Computed values

With SevenNet-0 (machine-learned potential), we obtain for NbRuN2 (Pmc2_1, orthorhombic) a Hill shear modulus of 54.50 GPa, a modulus of elasticity (Hill average) of 135.7 GPa, a Hill-averaged Poisson ratio of 0.245, a longitudinal sound velocity vl (polycrystalline) of 4.652 km s⁻¹, a shear sound speed (polycrystalline) of 2.703 km s⁻¹ and a Debye temperature derived from elastic moduli of 386.3 K.

With rev-vdW-DF2, we obtain for Zr2CoSi2 (C2/m, monoclinic) (-2% strain applied along the [100] axis) an electronic DOS in a window of about ±0.2 eV centered on the Fermi energy of 0.702 states/eV per atom.

Calculations on ZrAuGe2 (P4/nmm, tetragonal) with PBEsol yield a lowest optical phonon frequency at Γ (imaginary shown as negative) of 32.43 cm^-1, a basal-plane ρe-ph at 300 K of 30.26 uOhm cm, a phonon contribution to the c-axis resistivity at 300 K of 43.17 uOhm cm, a λe-ph of 0.544 and an average distance an electron travels between collisions at 300 K of 5.036 nm.

With HSE06, we obtain for Zr2Ta2SiGe (Imma, orthorhombic) a calculated energy gap of 0.00 eV.

Calculations on WNb (Fd-3m, cubic) with rev-vdW-DF2 yield an E_form of -0.05 eV/atom.

With MACE-MPA-0 (machine-learned potential), we obtain for CrMo3Ru2 (R-3m, rhombohedral) a shear sound speed (polycrystalline) of 2.891 km s⁻¹ and a Debye temperature derived from elastic moduli of 397.2 K.

With PBEsol, we obtain for BaPtAlSn2 (Imm2, orthorhombic) (using the BaPtInSn2 cell parameters) (remark: without LO-TO splitting) a highest Γ-point phonon frequency of 205 cm^-1.

Calculations on Pt2Cl5F3 (Cm, monoclinic) with r²SCAN yield an E_form of -0.86 eV/atom.